According to DFT-PBEsol, the solute element In at the (111)-oriented free surface of palladium (Pd) (Fm3̄m) (unreconstructed, with the B step (close-packed, with a triangular microfacet), on the vicinal (332) surface with terraces 12.7 Å wide, one In per 8.2 Å of step, with In as an adatom on the terrace, in an fcc hollow) (remark: not checked against measurements; on a coarse k-mesh) has an energy above its best site as an adatom on the terrace of 0.03 eV.